Computed values

Formula; Space group; Theory; Electrons per atom (filled shells, La 5d); Band centre from the valence band top (filled shells, La 5d) [eV]; Electrons per atom (filled shells, La 4f); Band centre from the valence band top (filled shells, La 4f) [eV]; Electrons per atom (filled shells, P 3p); Band centre from the valence band top (filled shells, P 3p) [eV]
LaPO4; P6222; r2SCAN; 1.0; -2.94; 0.2; -1.86; 1.0; -4.61